crystal & case & method & direction-independent on-site spring constant k of zinc [eV/Å²] \\
\hline
3C-silicon carbide & zinc at the carbon position, charge +1, 3 unpaired electrons & r2SCAN meta-GGA & 16.1 \\